Crystal, Case, Functional, Remark, Result
SiFI* → SiI* + F* on the Si-terminated tetragonal WSi2(112) surface, -, optB88-vdW//rev-vdW-DF2, not checked against measurements, reaction energy for separately adsorbed reactants and products -0.30 eV
a free-standing (001) film of 6 cation layers cut from polar orthorhombic (Pca21) ZrO2, "polar axis c, with 1 × (OH⁻ added on the positive face and H⁺ added on the negative face) per 27 Å² cell", LDA on r2SCAN+rVV10 geometries, not checked against measurements; sensitive to the arrangement of H, vacuum level (VL) offset of the +P face with respect to the −P face -0.01 eV
1 ML pseudomorphic Mo/W(110), -, RPBE, the added element's arrangement is assumed, electron work function 4.37 eV
hydrolysis of In(OH)2(H2O)–PH2 (a cluster mimicking InP) at the In–P bond promoted by NH3(aq), "3 further explicit waters, etchant at 1 mol/L, hydrolysis", r2SCAN-D4/SMD//B3LYP-D4, "this method missed its lab check; in ωB97M-V/SMD it lies below a neighboring minimum, so is no barrier from that side; includes the metal's uptake of water; the metal may hold too few waters", Gibbs free energy change ΔG on going from the separated reactants to the second TS (In–P scission) at 25 °C 16.5 kJ/mol